First-principles data

compound; symmetry; theory; remark; total magnetic moment per atom [Bohr magnetons per atom]
KC2N3; P-62m, no. 189; r²SCAN+rVV10; -; 0.00
Mn4FeP3; P6_322, no. 182; PBE; -; 0.00
Y2Ac3Te3; P6_3/mcm, no. 193; r²SCAN+rVV10; -; 0.00
CoPdCl4; P2/m; r²SCAN+rVV10; -; 0.00
KCuMnF6; I4/mmm; r²SCAN+U; the magnetic order is undecided; 0.44
Na2(NO2)(NO3); P1, no. 1; PBEsol; -; 0.00
Fr7Ni2Cl11; C2/m, no. 12; r²SCAN+U; -; 0.00
CsYZnTe3; R3m, no. 160; r2SCAN; -; 0.00
SiF4; I-43m, no. 217; HSE06+D3; -; 0.00
Co3O2F4; C2/m, no. 12; r2SCAN; -; 0.33
KNbF6; Cmcm, no. 63; PBE; -; 0.00
RhPdPt2; P4/mmm; PBE; -; 0.00
RbNbWO6; P3, no. 143; r2SCAN; -; 0.00
MnV2Cl6; Pnn2; r²SCAN+U+rVV10; -; 0.56
Na2CaZn3As4; Imm2, no. 44; r²SCAN+rVV10; -; 0.00
Sb6O5Cl8; P1; r²SCAN+D4; -; 0.00